Computed values

- monoclinic hafnium(IV) oxide, interstitial Fe atom (Fe_{i}), charge +3, spin 3/2, about Ci symmetry, nucleus: Fe with 4 O at 1.81 to 1.85 Å and 2 Hf at 2.58 to 2.59 Å, part of the defect and with the most spin: HSE (remark: transition-metal guests' couplings missed their lab check; the orbital term is left out, and may be large) ⁵⁷Fe Fermi contact coupling 1.42 MHz, axial component T of the ⁵⁷Fe hyperfine tensor (A∥ = a_iso + 2T) -5.61 MHz
- amorphous indium gallium zinc oxide with an atomic ratio of In:Ga:Zn = 1:1:4, O atom (bonded to 3 In and 1 Zn; 3.79 Å from the defect) at interstitial H (charge +1; as a hydroxyl; nearest metals Zn at 2.3 Å, Zn at 2.5 Å, Zn at 2.5 Å, In at 2.6 Å and Ga at 2.7 Å): HSE06 on r2SCAN geometries (remark: such values missed their lab check; a learned potential made the glass) ¹⁷O quadrupolar coupling constant C_Q -2.65 MHz
- Ce-substituted HfO2 with the tetragonal P42/nmc structure and an Ce cation fraction of 12.5%, Hf28Ce4O64 SQS supercell, one configuration, matched to the polar phase's (111) plane at 0% biaxial strain, own lowest-energy orientation: r2SCAN+rVV10 (remark: the tetragonal cell is distorted, and is tetragonal only on average) mean BEC of Ce 5.32 e, mean BEC of Hf 5.29 e, mean BEC of O -2.65 e
- the reaction SiI2N(C(CH3)(NCH3))(CH3)* → Me-amd* + SiI2* on Si-terminated NiSi2(111), Me-amd: N,N'-dimethylacetamidinate: harmonic transition-state theory on optB88-vdW//rev-vdW-DF2 (remark: the same calculation in rev-vdW-DF2 missed its lab check on barriers; a reactant or product has no intact minimum) base-10 logarithm of the forward reaction rate constant in s⁻¹ at 200 °C 6.3, base-10 logarithm of the forward reaction rate constant in s⁻¹ at 300 °C 7.5, base-10 logarithm of the forward reaction rate constant in s⁻¹ at 400 °C 8.3
- elemental ruthenium (Ru), Pt on a lattice site (Pt_{Ru}): r²SCAN (remark: the same calculation in PBEsol missed its lab check) minimum principal component of the elastic dipole tensor (positive = expansive) 3.0 eV, intermediate principal elastic dipole component (sign convention: positive = expansive) 3.0 eV, elastic dipole tensor, max. principal value (> 0 for expansion) 4.0 eV
- gaseous Mg(iPr-amd), name: (N,N'-diisopropylacetamidinato)magnesium: ωB97M-V//ωB97X-D3(BJ) magnesium 3s content of the orbital vacated by vertical electron removal 70 %, nitrogen 2p content of the orbital vacated by vertical electron removal 10 %, ionized-orbital character not attributable to occupied free-atom shells (vertical ionization) 14 %, RMS radius of the vertically ionized orbital 2.0 angstrom
- bare C54-TiSi2(001), surface Ti atom (bonded to 8 Si, and to N of the adsorbate; level with the adsorbate-free surface's top heavy atom) beside intact adsorbed NF3, coverage 0.64 per nm²: PBEsol ΔSCF on r2SCAN+rVV10 geometries (remark: its lab check passed, but had no case like this; the thin slab distorts; the surface is metastable, as it has a lower form; at best metastable, as a reacted form is lower) E_B(Ti 2p3/2) − E_B(substrate Ti 2p3/2) 0.39 eV
- pristine β-Si3N4(0001), band of the C-H stretch of CH3 bonded to C (the 3rd highest in wavenumber of 3 such; one mode per cell) at the reacting site after the step Hf(NEtMe)4 → Hf(NEtMe)3* + NEtMe*, cell area 1.5 nm²: GGA-PBEsol (remark: not checked against measurements; the product may have lower forms) I_IR per cell (E ⊥ surface) 18 km/mol
- beta-tantalum hemihydride, relaxed using the r2SCAN functional, a the shortest axis and c the longest: GGA-PBEsol ballistic conductance per unit area across the (111) plane 0.863 ×10¹⁵ S/m²
- free film of brookite (Pbca) TiO2, with water at a chemical potential of -1.0 eV from a free molecule's energy at 0 K, from bulk and surface energies alone: one-shot HSE06 on r2SCAN+rVV10 orbitals and geometries (remark: the same calculation in r2SCAN+rVV10 missed its lab check; probably wrong, as the bulk phases come out in the wrong order) thickness above which it is more stable than the rutile (P42/mnm) phase (at that phase's density) 2.5 nm
- bixbyite yttrium sesquioxide, Y vacancy (V_{Y}), charge +1, spin 1, on the Y site with 6 O at a mean 2.28 Å, about C1 symmetry, nucleus: O with 4 Y at 2.29 to 2.31 Å, 6.38 Å from the atom with the most spin, mean of 2 alike: r2SCAN on HSE06 geometries (remark: the state is in doubt; in a test radical the isotropic part was over 25% off the all-electron value) a_iso(¹⁷O) -2.32 MHz, uniaxial hyperfine constant b of the oxygen-17 nucleus (A∥ = a + 2b) -2.07 MHz
- gas-phase dissociation InMe2(NSi2H6)⁺ → InMe2⁺ + NSi2H6: ωB97M-V//ωB97X-D3(BJ) (remark: not checked against measurements) energy change on dissociation at 0 K 1.29 eV
- Si(100)-(2×1), with one OH and one H on each dimer, and every OH on the same side of the row, then modified (OH replaced by Cl: 3.4 per nm²), recoil ejection of Cl from the surface, kick along the outward normal to the Cl atom, which has 1 Cl-Si bond to the surface and is outermost, 1.18 nm² cell at 0 K, one trajectory after a recoil of 5.035 eV: r2SCAN molecular dynamics instantaneous E_k of Cl in the surface-normal direction at 10.18 fs 4.08 eV, instantaneous E_k of Cl in the surface-normal direction at 22.53 fs 2.74 eV, instantaneous E_k of Cl in the surface-normal direction at 37.93 fs 1.65 eV, instantaneous E_k of Cl in the surface-normal direction at 55.53 fs 0.97 eV, instantaneous E_k of Cl in the surface-normal direction at 79.73 fs 0.61 eV, instantaneous E_k of Cl in the surface-normal direction at 108.33 fs 0.47 eV
- a-InGaZnO4, O atom (bonded to 1 In and 3 Ga; 3.09 Å from the defect) at interstitial H (charge -1; as H on metal; nearest metals Ga at 1.6 Å, Zn at 1.8 Å, Zn at 2.9 Å, Ga at 3.1 Å and Zn at 3.5 Å): r²SCAN (remark: such values missed their lab check; a learned potential made the glass; usually not the lowest form at this charge; includes a lasting rearrangement of the glass; the sign means little, as η is near 1) ¹⁷O quadrupolar coupling constant C_Q -2.63 MHz, η (EFG) 0.94
- hydroxylated wurtzite ZnO(0001), with 5.6 bridging OH per nm², reaction O-H* + HfCl4 → O-HfCl3* + HCl (first ligand exchange), 1.08 nm² cell: r2SCAN+rVV10 (remark: the polar slab has an unscreened field) Hf-O bond length of the newly formed bond in the product 1.83 angstrom
- bare AlN(10-10), Ti atom (bonded to 4 Cl, and to 2 N of the surface) of intact adsorbed TiCl4, coverage 1.08 per nm²: HSE06 ΔSCF on r2SCAN+rVV10 geometries (remark: not checked against measurements; partly dissociated, with a bond stretched by over 18%; less sure, as electrons probably drifted into a level that the hole pulls down; less sure for a transition metal in a compound) ΔBE(Ti 2p3/2) vs. gas-phase TiCl4 (reference Ti bonded to 4 Cl) -2.68 eV
- bixbyite diindium trioxide (space group Ia-3), interstitial N atom (N_{i}), charge 0, spin 1/2, about C1 symmetry, nucleus: In with 5 O at 2.12 to 2.24 Å and 1 N at 2.16 Å, 2.16 Å from the atom with the most spin: DD-PBE0 on HSE06 geometries (remark: the isotropic part lacks core polarization) isotropic hyperfine coupling constant a_iso for ¹¹⁵In -48.2 MHz, axial component of the ¹¹⁵In hyperfine tensor, (A∥ − a_iso)/2 6.53 MHz
- Ca + Zr system (two neutral atoms in free space), energetically most favorable electronic state identified: scalar-relativistic r2SCAN highest occupied orbital eigenvalue ε_H at 2 Å -3.13 eV, highest occupied orbital eigenvalue ε_H at 2.2 Å -3.38 eV, highest occupied orbital eigenvalue ε_H at 2.4 Å -3.33 eV, highest occupied orbital eigenvalue ε_H at 2.6 Å -3.19 eV
- the reaction NbCp(CO)3* → Nb(CO)3* + (Cp)* on Si-terminated NbSi2(10-12): harmonic transition-state theory on rev-vdW-DF2 (remark: this method missed its lab check on barriers; the surface itself rearranges; the saddle has no imaginary mode on a rigid slab; the barrier may be too low, as DFT didn't follow the whole path; the barrier may be far too high, as the path may not begin at the reactant's lowest pose; DFT didn't follow the whole path) base-10 logarithm of the forward reaction rate constant in s⁻¹ at 200 °C -3.5, base-10 logarithm of the forward reaction rate constant in s⁻¹ at 300 °C -0.7, base-10 logarithm of the forward reaction rate constant in s⁻¹ at 400 °C 1.4
- aqueous half-reaction [Ir(OH)6]²⁻ + e⁻ ⇌ [Ir(OH)6]³⁻: r2SCAN-D4/SMD//B3LYP-D4 with 12 explicit outer waters (remark: the method's mean absolute error on like measurements is 0.30 V) standard electrode potential vs SHE -0.59 V
- one Mo atom on free-standing monolayer 1H-MoTe2 with two Te vacancies, one in each face and as close as they can be, where it lands, in a periodic sheet of 61 atoms: r2SCAN+rVV10 HOMO energy relative to the vacuum level on the atom's side -4.74 eV, LUMO energy relative to the vacuum level on the atom's side -4.09 eV
- coherently strained Ti on Pd(100): r2SCAN+rVV10 ε_∥ relative to fcc (100) at the same atomic volume (+ tensile, − compressive) -5.0 %
- Si + Lu system (two neutral atoms in free space), energetically most favorable electronic state identified: scalar-relativistic r2SCAN highest occupied orbital eigenvalue ε_H at 2 Å -4.03 eV, highest occupied orbital eigenvalue ε_H at 2.2 Å -4.16 eV
- InP (F-43m) with Ge replacing 3.7% of the P atoms (7.3×10²⁰ cm⁻³), non-SOC calculation, ordered array of charge-neutral dopants, undoped r2SCAN+rVV10 cell parameters: TASK on r2SCAN geometries (remark: the same calculation in HSE06 missed its lab check) optical band gap widening 0.156 eV
- vacancy-compensated Sr-doped Pca2₁ ZrO2, Sr on 3.12% of cation sites and vacancies on 1.56% of O sites, (001) film, equibiaxial strain 0%, one SQS realization, cell contents Zr31SrO63: r2SCAN+rVV10 (remark: not checked against measurements) lattice constant a 5.281 angstrom, b-axis lattice parameter 5.066 angstrom, unit-cell edge c 5.106 angstrom
- the reaction Al(N(CH3)2)3F* → Al(N(CH3)2)3* + F* on Al-terminated Al3Ti(110): optB88-vdW//rev-vdW-DF2 (remark: the same calculation in rev-vdW-DF2 missed its lab check) intrinsic activation energy of the surface step, from the adsorbed reactant 0.62 eV
- the reaction acac* → CH3C(O)CC(CH3)O* + H* on Ir(211), acac: acetylacetonate: optB88-vdW//rev-vdW-DF2 (remark: not checked against measurements) reaction energy with each species adsorbed separately -0.37 eV
- gaseous SnH2(PH3), name: dihydrido(phosphine)tin: ωB97M-V//ωB97X-D3(BJ) tin 5p content of the orbital containing the added electron in the fragmented negative ion 99 %, spatial extent (rms radius) of the excess-electron orbital in the fragmented anion 2.2 angstrom
- amorphous In-Ga mixed oxide with a molar In-to-Ga ratio of 2:1, O atom (of a hydroxyl; neighbours Ga at 1.97 Å (which has 4 O), In at 2.32 Å (4 O), In at 2.41 Å (6 O); H at 1.006 Å; 1.01 Å from the defect) at interstitial H (charge -1; as a hydroxyl; nearest metals Ga at 2.4 Å, In at 2.4 Å, Ga at 2.4 Å, In at 2.7 Å and Ga at 2.7 Å): r2SCAN ΔSCF (remark: a learned potential made the glass; the structure isn't a minimum in HSE06; metals trap two of the electrons, and in HSE06 such forms are almost never as stable as charge +1; without the cell's charged background, about 0.2 eV higher per unit of positive charge) O 1s XPS binding energy shift vs. the mean over O atoms in the defect-free film 2.01 eV
- gaseous Ru(Me-amd)2(CO)2, name: dicarbonylbis(N,N'-dimethylacetamidinato)ruthenium: PBE0-D3(BJ)//ωB97X-D3(BJ) (remark: not checked against measurements) vertical ionization potential 6.88 eV, adiabatic IP 6.63 eV, electron affinity E(optimized neutral) − E(optimized anion) 0.25 eV, vertical detachment energy (VDE) of the anion 2.02 eV
- Li + Ne system (two neutral atoms in free space), lowest-energy electronic solution found, head-on encounter, energy as E_CM: scalar-relativistic PBE0 (remark: not checked against measurements) internuclear separation at closest approach for E = 1 eV 1.456 angstrom, internuclear separation at closest approach for E = 3 eV 1.226 angstrom, internuclear separation at closest approach for E = 10 eV 0.989 angstrom, internuclear separation at closest approach for E = 30 eV 0.775 angstrom, internuclear separation at closest approach for E = 100 eV 0.524 angstrom, internuclear separation at closest approach for E = 300 eV 0.3117 angstrom
- tetragonal (P42/nmc) HfO2 with La on 12.5% of the cation sites and compensating vacancies on 3.12% of the O sites, stress-free, one quasi-random Hf28La4O62 cell: r2SCAN+rVV10 (remark: the tetragonal cell is distorted, and is tetragonal only on average; nearer to cubic than to tetragonal) effective coordination number (ECN) of La 7.6, average bond length of La 2.440 angstrom, effective coordination number (ECN) of Hf 6.7, average bond length of Hf 2.138 angstrom, effective coordination number (ECN) of O 3.3, average bond length of O 2.155 angstrom